At the PET-MAD-S 1.6 (machine-learned potential) level, ordered Sn0.25Si0.75 (P3m1, trigonal) (cell parameters taken from GeSi3) shows an elastic constant C44 of 27.80 GPa, a Poisson's ratio (Voigt–Reuss–Hill average) of 0.357, a polycrystalline longitudinal sound velocity of 6.486 km s⁻¹, a polycrystalline transverse sound velocity of 3.056 km s⁻¹ and a θD from the mean sound velocity of 372.5 K.
According to EAM (force field), intermetallic Ni3Au5 (P4mm, tetragonal) has an elastic constant C44 of 58.29 GPa.